Calculated properties

We ran optB88-vdW//rev-vdW-DF2 on the reaction Ir(EtCp)(CO)2* → Ir(EtCp)(CO)* + CO* on Ir(111) precovered with 1.9 (EtCp) per nm² (1.61 nm² cell) (remark: the same calculation in rev-vdW-DF2 missed its lab check on clean surfaces' barriers) and found that its saddle-point energy with respect to the gaseous reactant is -2.67 eV.
We ran rev-vdW-DF2 on the reaction TiCpCl3* → Ti(cyclo[CCHCHCHCH])Cl3* + H* on Al-terminated Al3Ti(110) precovered with 7.1 CH3 per nm² (lateral cell area: 1.4 nm²) (remark: this method missed its lab check on clean surfaces' barriers; the layer has a lower arrangement that the search missed; the search may have missed a lower arrangement of the layer; the layer is metastable) and found that its saddle-point energy with respect to the gaseous reactant is 1.65 eV.
We ran rev-vdW-DF2 on WOF4* → WF4* + O* on the Si-terminated tetragonal WSi2(112) surface with 3.2 N(CH3)2/nm² preadsorbed (lateral cell area: 1.24 nm²) (remark: this method missed its lab check on clean surfaces' barriers; the barrier may be too high, as the path starts above the reactants' lowest state; the surface itself rearranges; a lower path, on which other bonds change too, may exist; any barrier to entering the layer is left out; only an estimate, as no saddle converged; further bonds break past the saddle) and found that its saddle-point energy with respect to the gaseous reactant is 0.14 eV.
We ran RPBE//rev-vdW-DF2 on the reaction AlH3(N(CH3)3)* → AlH3* + N(CH3)3* on Al/Cu-terminated θ-CuAl2(101) (remark: the barrier may be far too high, as the path may not begin at the reactant's lowest pose; it probably has a faster way to split) and found that its saddle-point energy with respect to the gaseous reactant is 0.22 eV.
When the formation of Ni(PF3)3* and PF3* from Ni(PF3)4* on the Ni/Si-terminated (111) facet of NiSi already carrying 2.6 Si adatoms per nm² (lateral cell area: 1.54 nm²) is calculated with RPBE//rev-vdW-DF2, the saddle-point energy with respect to the gaseous reactant is 1.62 eV.
We ran optB88-vdW//rev-vdW-DF2 on the reaction BH2N(C(CH3)(NCH3))(CH3)* → BHN(C(CH3)(NCH3))(CH3)* + H* on Ru(10-11) (remark: the same calculation in rev-vdW-DF2 missed its lab check) and found that its saddle-point energy with respect to the gaseous reactant is -3.36 eV.
We ran RPBE//rev-vdW-DF2 on the reaction SiH2I2* → SiH2I* + I* on Ru/Si-terminated CsCl-type RuSi(110) precovered with 12.3 F per nm² (0.97 nm² cell) (remark: the layer has a lower arrangement that the search missed; the surface itself rearranges; counts from the reactant's rearranged layer; the top may be too high, as its layer is in a higher form than the reactant's; may include a further rebuilding of the surface; only an estimate, as no saddle converged; further bonds break past the saddle) and found that its saddle-point energy with respect to the gaseous reactant is 2.68 eV.
When CH3OH* dissociation to CH3O* + H* on F/Mo(321) with 10.8 F atoms/nm² (lateral cell area: 1.11 nm²) is calculated with optB88-vdW//rev-vdW-DF2 (remark: the same calculation in rev-vdW-DF2 missed its lab check on clean surfaces' barriers; any barrier to entering the layer is left out), the saddle-point energy with respect to the gaseous reactant is -0.08 eV.
When the reaction Al(CH3)2Cl* → Al(CH3)Cl* + CH3* on Al/Ni-terminated NiAl(110) precovered with 2.4 dmap per nm² (1.64 nm² cell, dmap: 1-dimethylamino-2-propoxide) is calculated with optB88-vdW//rev-vdW-DF2 (remark: the same calculation in rev-vdW-DF2 missed its lab check on clean surfaces' barriers; the layer has a lower arrangement that the search missed; the barrier may be too high, as the path starts above the reactants' lowest state; the layer rearranges into a higher form than its reference, and a lower one may exist; any barrier to entering the layer is left out), the saddle-point energy with respect to the gaseous reactant is -0.36 eV.
When the reaction SiH3N(CH3)2* → SiH2N(CH3)2* + H* on Si-terminated PtSi(011) (axes b < a < c) precovered with 17.7 Pt per nm² (1.58 nm² cell) is calculated with optB88-vdW//rev-vdW-DF2 (remark: the same calculation in rev-vdW-DF2 missed its lab check on clean surfaces' barriers; the saddle has no imaginary mode on a rigid slab), the saddle-point energy with respect to the gaseous reactant is -1.31 eV.
We ran optB88-vdW//rev-vdW-DF2 on the reaction Si3H8* → SiH3SiH2SiH2* + H* on Si-terminated TaSi2(10-12) precovered with 7.9 CH3O per nm² (lateral cell area: 1.53 nm²) (remark: the same calculation in rev-vdW-DF2 missed its lab check on clean surfaces' barriers; the layer has a lower arrangement that the search missed; the surface itself rearranges; counts from the reactant's rearranged layer; the top may be too high, as its layer is in a higher form than the reactant's; the search may have missed a lower arrangement of the layer; may include a further rebuilding of the surface; getting through the layer probably has a higher barrier) and found that its saddle-point energy with respect to the gaseous reactant is 0.85 eV.
We ran RPBE//rev-vdW-DF2 on the reaction H2* → 2 H* on Cl-precovered (6.9 nm⁻²), Al/Rh-terminated RhAl(110) (lateral cell area: 1.01 nm²) (remark: any barrier to entering the layer is left out) and found that its saddle-point energy with respect to the gaseous reactant is -0.06 eV.
We ran optB88-vdW//rev-vdW-DF2 on the reaction Si3H8* → SiH3SiHSiH3* + H* on Si-terminated NiSi2(111) precovered with 5.2 CH2CHCH2 per nm² (lateral cell area: 1.15 nm²) (remark: the same calculation in rev-vdW-DF2 missed its lab check on clean surfaces' barriers; the layer has a lower arrangement that the search missed; the surface itself rearranges; the layer rearranges into a lower form than its reference; the search may have missed a lower arrangement of the layer; the barrier may be too low, as DFT didn't follow the whole path) and found that its saddle-point energy with respect to the gaseous reactant is 0.86 eV.
We ran RPBE//rev-vdW-DF2 on the reaction MoOCl4* → MoCl4* + O* on Si-terminated Mo3Si(110) precovered with 5.9 CH3 per nm² (lateral cell area: 1.35 nm²) (remark: the layer rearranges into a higher form than its reference, and a lower one may exist) and found that its saddle-point energy with respect to the gaseous reactant is 1.55 eV and its ΔE_TS relative to the clean surface (gas-phase reference for both) is 2.74 eV.
When Cl loss from SiCl4* to form SiCl3* and Cl* on the Si-terminated (111) facet of C54-type TiSi2 already bearing 13.2 F adatoms per nm² (lateral cell area: 1.36 nm²) is calculated with r2SCAN+rVV10//rev-vdW-DF2 (remark: the same calculation in rev-vdW-DF2 missed its lab check on clean surfaces' barriers; the layer has a lower arrangement that the search missed; the barrier may be too high, as the path starts above the reactants' lowest state; the surface itself rearranges; counts from the reactant's rearranged layer; the top may be too high, as its layer is in a higher form than the reactant's; the search may have missed a lower arrangement of the layer; may include a further rebuilding of the surface; the layer is metastable), the saddle-point energy with respect to the gaseous reactant is 2.50 eV and the ΔE_TS relative to the clean surface (gas-phase reference for both) is 2.14 eV.
When the surface reaction (CH3)3CNH2_ads → CH3C(CH2)(CH3)NH2_ads + H_ads on Rh(111) with 7.9 × 10¹⁴ cm⁻² of preadsorbed CO (lateral cell area: 1.01 nm²) is calculated with r2SCAN+rVV10//rev-vdW-DF2 (remark: the same calculation in rev-vdW-DF2 missed its lab check on clean surfaces' barriers; any barrier to entering the layer is left out; the slab's lower magnetic state isn't used), the saddle-point energy with respect to the gaseous reactant is -1.49 eV.
We ran optB88-vdW//rev-vdW-DF2 on the reaction Ru(tmm)(CO)3* → Ru(CH2C(CH)CH2)(CO)3* + H* on Al-terminated RuAl(100) precovered with 22.3 Ru per nm² (1.61 nm² cell, tmm: trimethylenemethane) (remark: the same calculation in rev-vdW-DF2 missed its lab check on clean surfaces' barriers; the program warned about an electronic state; the search may have missed a lower arrangement of the layer) and found that its saddle-point energy with respect to the gaseous reactant is -4.69 eV.
We ran RPBE//rev-vdW-DF2 on the reaction Zr(CH3)2Cp2* → Zr(CH3)2(Cp)* + (Cp)* on Al-terminated D023-ZrAl3(110) (remark: the barrier may be far too high, as the path may not begin at the reactant's lowest pose; the saddle is mainly another motion than the bond's breaking) and found that its saddle-point energy with respect to the gaseous reactant is 1.93 eV.
When SiH3CH3* → SiH2CH3* + H* on Si-terminated IrSi(011) (b < a < c) with 5.1 F nm⁻² preadsorbed (lateral cell area: 1.57 nm²) is calculated with r2SCAN+rVV10//rev-vdW-DF2 (remark: the same calculation in rev-vdW-DF2 missed its lab check on clean surfaces' barriers; any barrier to entering the layer is left out), the saddle-point energy with respect to the gaseous reactant is -0.78 eV.
We ran r2SCAN+rVV10//rev-vdW-DF2 on the reaction SiH3Cl* → SiH2Cl* + H* on Si-terminated CoSi2(111) precovered with 1.8 PF3 per nm² (lateral cell area: 1.12 nm²) (remark: the same calculation in rev-vdW-DF2 missed its lab check on clean surfaces' barriers; any barrier to entering the layer is left out; the saddle is mainly another motion than the bond's breaking; DFT didn't follow the whole path) and found that its saddle-point energy with respect to the gaseous reactant is 0.11 eV.
We ran rev-vdW-DF2 on the reaction Al(C2H5)3* → Al(C2H5)2* + C2H5* on Al-terminated γ-TiAl(110) precovered with 17.5 F per nm² (1.37 nm² cell) (remark: this method missed its lab check on clean surfaces' barriers; the layer has a lower arrangement that the search missed; the barrier may be too high, as the path starts above the reactants' lowest state; the surface itself rearranges; the search may have missed a lower arrangement of the layer; may include a further rebuilding of the surface; any barrier to entering the layer is left out) and found that its saddle-point energy with respect to the gaseous reactant is -0.32 eV.
When the reaction RhF6* → RhF5* + F* on Si-terminated MnP-type RhSi(011) (axes b < a < c) precovered with 7.6 I per nm² (1.58 nm² cell) is calculated with r2SCAN+rVV10//rev-vdW-DF2 (remark: the same calculation in rev-vdW-DF2 missed its lab check on clean surfaces' barriers; the layer rearranges into a higher form than its reference, and a lower one may exist; any barrier to entering the layer is left out), the saddle-point energy with respect to the gaseous reactant is -4.47 eV.
We ran r2SCAN+rVV10//rev-vdW-DF2 on the surface reaction Al(CH3)2F_ads → Al(CH3)2_ads + F_ads on single-crystal Pt(111) (remark: the same calculation in rev-vdW-DF2 missed its lab check; the barrier may be far too high, as the path may not begin at the reactant's lowest pose; a reactant or product has no intact minimum) and found that its saddle-point energy with respect to the gaseous reactant is -1.14 eV.
We ran RPBE//rev-vdW-DF2 on the reaction SiH3N(CH3)2* → SiH2N(CH3)2* + H* on Co/Si-terminated CoSi(100) precovered with 1.9 (Cp) per nm² (1.56 nm² cell) and found that its saddle-point energy with respect to the gaseous reactant is -0.37 eV.